Simulation summary

## NbSi2 (#180)
r2SCAN meta-GGA results
remark: not checked against measurements
Schottky defect formation energy per formula unit, non-interacting defects: 7.23 eV
formation energy of a well-separated antisite pair: 6.88 eV
Nb Frenkel pair formation energy for well-separated defects: 8.28 eV
Si Frenkel pair formation energy for well-separated defects: 5.57 eV

## decomposition of surface-bound Co(CH3NC(CH3)NCH2) to adsorbed Co and adsorbed CH3NC(CH3)NCH2 on cobalt (0001)
rev-vdW-DF2 results
length of the breaking Co-N bond in the transition state: 2.59 Å
absolute value of the transition-state imaginary frequency, frozen slab: 64 cm^-1
net adsorbate charge at the transition state from Bader analysis: -0.59 e
ΔE_ZPE‡ for the forward reaction: 0.02 eV

## non-crystalline Si3N4 with 4.3 surface NH2 and 4.3 surface NH per square nanometer, reaction N-H* + MoCl5 → N-MoCl4* + HCl at a full inhibitor layer of 2,2,6,6-tetramethyl-3,5-heptanedione (enol) (bound by Hthd + NH2* → C11H19O2* + NH3; 1.7 per nm²), less one molecule per cell,, 1.16 nm² cell, gas at 10 Pa
transition-state theory on r2SCAN+rVV10 results
remark: not checked against measurements; an unconfirmed saddle; its edge-sharing tetrahedra may be unusually reactive; one patch of a glass that a learned potential made; the adsorbed precursor is ionized, so this holds only at about one per cell; the reference layer relaxed to a lower form; the slab has a lower form; with estimated vibrations
log₁₀ of the net reaction rate per surface site (s⁻¹) at 250 °C, side reactions ignored: 4.1
log₁₀ of the net reaction rate per surface site (s⁻¹) at 400 °C, side reactions ignored: 3.8
log₁₀ of the net reaction rate per surface site (s⁻¹) at 550 °C, side reactions ignored: 3.4

## gas-phase reaction GeCl3I → GeCl3 + I
a collision-limit estimate on ωB97M-V//PBE0-D3(BJ) results
remark: not checked against measurements
log10(k∞,max/s⁻¹) at 200 °C: -8.5
log10(k∞,max/s⁻¹) at 300 °C: -4.1
log10(k∞,max/s⁻¹) at 400 °C: -1.0

## CuO(dmap) adsorbed on Cu(111), dmap: 1-dimethylamino-2-propoxide
r2SCAN+rVV10//rev-vdW-DF2 results
remark: the same calculation in rev-vdW-DF2 missed its lab check
formation energy w.r.t. Cu(s) + CH4(g) + H2O(g) + NH3(g) + H2(g): 4.69 eV

## bare W(110) surface relative to amorphous SiO2 with 4.1 OH nm⁻², initial uptake of isopropoxodimethylaluminium after the inhibitor acetylacetone (enol) (100 Pa; a layer with a one-molecule gap in each cell wherever it stays), precursor at 10 Pa
transition-state theory on rev-vdW-DF2//r2SCAN+rVV10 (no better than guessing on published processes) results
remark: this method missed its lab check on sticking probabilities; first steps on ideal surfaces, not a film's selectivity; one patch of a glass that a learned potential made; the reference surface relaxed to a lower form; the slab has a lower form; this approach missed its lab check on selectivity; uptake on SiO2 may be too high; uptake on W(110) may be too high
log10 uptake rate on W(110) minus log10 uptake rate on SiO2 at 150 °C: 0.0
log10 uptake rate on W(110) minus log10 uptake rate on SiO2 at 250 °C: 0.0
log10 uptake rate on W(110) minus log10 uptake rate on SiO2 at 350 °C: -0.2

## otherwise unpassivated Si(001)-(2×1), reaction SiHCl* → SiCl* + H* (decomposition of an adsorbed fragment; the group's H moves to a surface Si atom that is two bonds from its site) bridging the two atoms of one dimer (Si and Si), 2.36 nm² cell
r2SCAN+rVV10 results
remark: not checked against measurements; the path was followed in a higher electronic state
reaction energy (negative = exothermic): -0.08 eV

## *CH2OH → *CH2 + *OH on the Si-terminated (112) facet of tetragonal-phase MoSi2
r2SCAN+rVV10//rev-vdW-DF2 results
remark: not checked against measurements
reaction energy for separately adsorbed reactants and products: -1.56 eV